First-principles data

Formula  Case  Theory  Remark  Local s spin magnetization inside the PAW sphere [electrons]
amorphous InGaZnO4  H atom (neighbours Zn at 1.75 Å (which has 3 O), In at 2.13 Å (5 O); nearest O at 2.59 and 2.70 Å; H at 1.91 Å) at an O vacancy holding two H (charge +1; as two H on metals; the missing O was bonded to 3 In and 1 Zn; nearest metals Zn at 1.7 Å, In at 2.3 Å, In at 2.3 Å, In at 2.5 Å and Zn at 3.0 Å)  r²SCAN  a learned potential made the glass; the structure isn't a minimum in HSE06; this form is never the stable one in HSE06  0.136